Computed values

formula; system; method; remark; C_Q(⁷¹Ga) [MHz]; asymmetry parameter η of the electric field gradient tensor
reduced-density amorphous InGaZnO4 (ρ = 4.75 g cm⁻³); "Ga atom (neighbours O at 1.83, 1.92, 1.92 and 2.06 Å; H at 1.71 Å; nearest metal Zn at 2.89 Å; 1.71 Å from the defect) at interstitial H (charge -1; as H on metal; nearest metals Ga at 1.7 Å, In at 2.0 Å, In at 2.4 Å, In at 3.2 Å and Ga at 3.4 Å)"; LAK on r2SCAN geometries; "such values missed their lab check; a learned potential made the glass; usually not the lowest form at this charge"; 15.7; 0.81